GGA-PBEsol run on Ga₁₃Pb₂As₁₂Sb₃ (Cm, #8), close dopant pair finished: pair interaction energy (negative = attractive) = 0.000 eV
r²SCAN run on Cs3Y3Zn3BiSe8 (Cmcm), far pair (remark: doubtful: the cell, or its vacuum, may be too small for this result) finished: pair interaction energy (negative = attractive) = -0.392 eV
DFT-LDA run on Ca₁₀InHg₅ (Cmmm, #65), close dopant pair (remark: doubtful: it includes the strain energy of another functional's geometry) finished: pair interaction energy (negative = attractive) = -0.029 eV
MACE-MPA-0 (machine-learned potential) run on Zr₇TiCo₄ (P1, #1), intermediate pair configuration finished: pair interaction energy (negative = attractive) = -0.043 eV
rVV10 run on In₇FeSe₈ (Cm, #8), dopants far apart (remark: doubtful) finished: pair interaction energy (negative = attractive) = -0.273 eV
r²SCAN run on InSn₅Ge₆Si₄ (P1, #1), close dopant pair (remark: doubtful: the reference from which the result counts may be unsound) finished: pair interaction energy (negative = attractive) = 0.135 eV
DFT-LDA run on Ga₉TeSe₅S₃ (P31m, #157), intermediate pair configuration (remark: doubtful: it includes the strain energy of another functional's geometry) finished: pair interaction energy (negative = attractive) = 0.002 eV
MS-PBEl run on Mg2GaHg5Te8 (I-42m), far pair (remark: doubtful: it includes the strain energy of another functional's geometry) finished: pair interaction energy (negative = attractive) = 0.560 eV
r²SCAN run on Na₈SbSe₇ (P6̄m2, #187), close dopant pair (remark: doubtful) finished: pair interaction energy (negative = attractive) = -0.225 eV
MACE-MPA-0 (machine-learned potential) run on Nb₆CS₇ (Pm, #6), dopants far apart finished: pair interaction energy (negative = attractive) = -0.315 eV
PET-OMat-S (machine-learned potential) run on Mg8O2AsS5 (Cc), middle pair finished: pair interaction energy (negative = attractive) = 0.157 eV
optB88-vdW run on Hg₇BiO₈ (P1, #1), intermediate pair configuration (remark: doubtful: it includes the strain energy of another functional's geometry) finished: pair interaction energy (negative = attractive) = 0.466 eV
HISS run on Zr4Ti7VMo4 (C2/m), far pair (remark: doubtful: it includes the strain energy of another functional's geometry) finished: pair interaction energy (negative = attractive) = -0.072 eV
GGA-PBEsol run on Sr₇TaO₈ (Fmm2, #42), close dopant pair (remark: doubtful) finished: pair interaction energy (negative = attractive) = -0.644 eV
DFT-LDA run on Ti₄MoRh₁₁ (P4/mmm, #123), intermediate pair configuration (remark: doubtful: it includes the strain energy of another functional's geometry) finished: pair interaction energy (negative = attractive) = 0.060 eV
r²SCAN run on Sr₄Sn₂PO₇ (Cm, #8), close dopant pair finished: pair interaction energy (negative = attractive) = -4.116 eV